Simulation summary

Calculations on ditungsten boride (I4/mcm) (uniaxial strain ε = -1.5% along [001]) with MACE-MPA-0 (machine-learned potential) yield an energy relative to the unstrained cell of 2.979 meV/atom and a uniaxial stress, positive in tension of -5.233 GPa. With MACE-MPA-0 (machine-learned potential), we obtain for SrPb$_{5}$Te$_{6}$ (C2/m) (-3% biaxial strain parallel to (001)) an energy relative to the unstrained cell of 10.73 meV/atom and a mean in-plane stress, positive in tension of -1.621 GPa. With MEAM (force field), we obtain for CoNi$_{5}$ (C2/m) (+1% biaxial strain parallel to (001)) an energy relative to the unstrained cell of 2.658 meV/atom and a mean in-plane stress, positive in tension of 3.770 GPa. With MS-PBEl, we obtain for Cs2H2Te (C2/c) (+2% biaxial strain in the (010) plane, other dimensions held) an energy relative to the unstrained cell of 1.630 meV/atom and a mean in-plane stress, positive in tension of 0.378 GPa.